First-principles data

formula	case	theory	result
AlH(CH₃)* → AlH* + CH₃* on Al-terminated Al₃Ta(110)	-	rev-vdW-DF2	stretched Al-C bond length in the TS geometry (bond breaking) 2.61 angstrom; abs(ν_imag) at the TS, rigid slab 73 cm-1; net atomic Bader charges summed over the adsorbate in the transition state -0.87 e; zero-point energy correction to the forward activation energy -0.04 eV
the reaction AlCpCl* → AlCl* + (Cp)* on Al/Sc-terminated Al3Sc(111)	-	rev-vdW-DF2	stretched Al-C bond length in the TS geometry (bond breaking) 2.22 angstrom; abs(ν_imag) at the TS, rigid slab 62 cm-1; zero-point energy correction to the forward activation energy -0.01 eV
the reaction Al(CH3)I* → AlI* + CH3* on Al-terminated θ-CuAl2(001)	-	rev-vdW-DF2	stretched Al-C bond length in the TS geometry (bond breaking) 2.50 angstrom; abs(ν_imag) at the TS, rigid slab 57 cm-1; net atomic Bader charges summed over the adsorbate in the transition state -0.71 e; zero-point energy correction to the forward activation energy -0.02 eV
the reaction Al(CH3CH(CH2)CH3)2F* → Al(CH3CH(CH2)CH3)F* + CH3CH(CH2)CH3* on Al/Rh-terminated RhAl(110)	-	rev-vdW-DF2	stretched Al-C bond length in the TS geometry (bond breaking) 2.94 angstrom; abs(ν_imag) at the TS, rigid slab 81 cm-1; net atomic Bader charges summed over the adsorbate in the transition state 0.08 e; zero-point energy correction to the forward activation energy 0.05 eV
the reaction Al(C2H5)3* → Al(C2H5)2* + C2H5* on Al/Ni-terminated NiAl(110) precovered with 4.3 CO per nm²	0.94 nm² cell	rev-vdW-DF2	stretched Al-C bond length in the TS geometry (bond breaking) 3.26 angstrom; abs(ν_imag) at the TS, rigid slab 177 cm-1; net atomic Bader charges summed over the adsorbate in the transition state 0.09 e; zero-point energy correction to the forward activation energy -0.05 eV
reaction Al(C2H5)* → Al* + C2H5* on Al-terminated Al3Ti(110)	-	rev-vdW-DF2	stretched Al-C bond length in the TS geometry (bond breaking) 2.48 angstrom; abs(ν_imag) at the TS, rigid slab 95 cm-1; net atomic Bader charges summed over the adsorbate in the transition state -0.70 e; zero-point energy correction to the forward activation energy -0.05 eV
reaction Al(acac)(CH3)* → Al(acac)* + CH3* on Al/Ir-terminated IrAl(110)	acac: acetylacetonate	rev-vdW-DF2	stretched Al-C bond length in the TS geometry (bond breaking) 3.54 angstrom; abs(ν_imag) at the TS, rigid slab 190 cm-1; net atomic Bader charges summed over the adsorbate in the transition state 0.85 e; zero-point energy correction to the forward activation energy -0.03 eV